Calculated properties

Ca4 H12 Rh3 (100) (space group #229) was studied in DFT-r2SCAN, where its E_vac − EF equals 1.6 eV.
As1 Hf4 N4 Te1 (100) (space group #13) was studied in DFT-r2SCAN, where its E_vac − EF equals 5.2 eV.
Within DFT-r2SCAN, Al2 Li1 Ni1 (11-20) (space group #194) (no spin) is found to have an E_vac − EF of 4.0 eV.
Within DFT-r2SCAN, B12 V5 (100) (space group #12) is found to have an E_vac − EF of 4.8 eV.
Within DFT-r2SCAN, Ac1 Ge1 In1 (151) (space group #63) is found to have an E_vac − EF of 3.0 eV.
Within DFT-r2SCAN, Hf2 Os10 Sc5 Ta3 (116) (space group #139) is found to have an E_vac − EF of 4.1 eV.
B1 La3 N1 (010) (space group #62) was studied in DFT-r2SCAN, where its E_vac − EF equals 2.4 eV.
half-Heusler LiGaSn (110) (space group #216) was studied in DFT-r2SCAN, where its E_vac − EF equals 4.2 eV.
Within DFT-r2SCAN, Al13 Ge2 Zr5 (132) (space group #87) is found to have an E_vac − EF of 4.0 eV.
Within DFT-r2SCAN, the (01-15) surface of NiAlSi (space group R-3m) (no spin) is found to have an E_vac − EF of 4.8 eV.
The (101) surface of W2NiRu (space group Pmmn) (no spin) was studied in DFT-r2SCAN, where its E_vac − EF equals 4.4 eV.
Within r2SCAN+rVV10, Co4 Ga7 Zn3 (10-10) (space group #194) is found to have an E_vac − EF of 4.5 eV.
Within DFT-r2SCAN, the (114) surface of Ni5Be6 (space group Immm) (no spin) is found to have an E_vac − EF of 4.7 eV.
Within DFT-r2SCAN, N2 Nb1 Ti1 (110) (space group #123) is found to have an E_vac − EF of 2.9 eV.
K1 O3 W1 (110) (space group #221) was studied in DFT-r2SCAN, where its E_vac − EF equals 3.5 eV.
Within DFT-r2SCAN, the (211) surface of L12 Pt3Pb (space group Pm-3m) is found to have an E_vac − EF of 4.6 eV.
Ge2 Ir12 Ta3 (010) (space group #21) was studied in DFT-PBEsol, where its E_vac − EF equals 4.6 eV.
Within DFT-r2SCAN, In1 Si2 Tm2 (110) (space group #127) is found to have an E_vac − EF of 3.6 eV.
Ge1 Pd3 (011) (space group #62) was studied in DFT-r2SCAN, where its E_vac − EF equals 4.8 eV.
Within DFT-r2SCAN, ε-dititanium nitride (210) (space group #136) is found to have an E_vac − EF of 3.9 eV.
Within DFT-r2SCAN, C1 Si3 Ti5 (10-11) (space group #193) is found to have an E_vac − EF of 3.7 eV.
Ac1 As2 Ni2 (109) (space group #139) (no spin) was studied in DFT-r2SCAN, where its E_vac − EF equals 3.7 eV.
Within r2SCAN+rVV10, Ba1 Cu1 Ge1 (100) (space group #198) is found to have an E_vac − EF of 3.0 eV.
Hf3 N4 Na2 (0001) (space group #166) was studied in DFT-PBEsol, where its E_vac − EF equals 3.5 eV.
The (111) surface of Ca3Pd12Ag (space group Im-3m) was studied in DFT-r2SCAN, where its E_vac − EF equals 4.0 eV.
Ga2 Ge1 Sr5 (102) (space group #140) was studied in DFT-r2SCAN, where its E_vac − EF equals 2.7 eV.
N2 Ti5 (310) (space group #15) was studied in DFT-r2SCAN, where its E_vac − EF equals 3.7 eV.
Mo1 Si2 Ti1 Zr2 (111) (space group #115) was studied in DFT-r2SCAN, where its E_vac − EF equals 4.3 eV.
Al12 In4 Mg13 (110) (space group #217) was studied in DFT-r2SCAN, where its E_vac − EF equals 3.8 eV.
The (100) surface of Ti3Si2 (space group P4/mbm) was studied in DFT-r2SCAN, where its E_vac − EF equals 3.9 eV.
Within DFT-r2SCAN, Al3 Pm1 (10-11) (space group #194) is found to have an E_vac − EF of 4.0 eV.
The (30-31) surface of NbPd3 (space group P63/mmc) was studied in DFT-PBEsol, where its E_vac − EF equals 4.9 eV.